Compound & Space group & Case & Functional & Result \\
\hline
Ag2VAlO4 & Imma & - & r2SCAN meta-GGA & maximum local spin moment 1.880 μB \\
cubic RbLiSe & F-43m & - & PBE0 & computed bandgap energy 3.53 eV \\
ScTaIn2As2 & F222 & - & r2SCAN meta-GGA & mean density of states in a window of roughly ±0.2 eV centred on E_F 0.433 states/eV per atom \\
GeBi2Te4 & - & two-dimensional (2D) nanosheet, under an in-plane biaxial strain of +1% & DFT (PBEsol) & energy relative to the unstrained structure 1.465 meV atom⁻¹; average in-plane stress (tensile positive) 1.026 N/m \\
tetragonal NiPb3P4 & I-42m & biaxially strained by -2% in the (100) plane & DFT-LDA & cell volume per atom 23.1 Å^3/atom \\
LaIn2SiGe & I4mm & - & DFT (PBEsol) & E_f -0.27 eV atom⁻¹ \\
HfVS4 & P-3m1 & -3.6% biaxial strain in the (0001) plane & rev-vdW-DF2 & lattice constant a 3.327 Å; lattice parameter c 11.56 Å; crystal density 5.362 g/cm^3; mean nearest-neighbour distance 2.433 Å; shortest S nearest-neighbour distance 2.379 Å; maximum distance from S to its first-shell neighbors 2.487 Å \\
tetragonal Re2AuGa & P4/mmm & - & vdW-DF-cx & mean density of states in a window of roughly ±0.2 eV centred on E_F 0.755 states/eV per atom; ⟨v_F⟩ 4.680 10⁵ m/s \\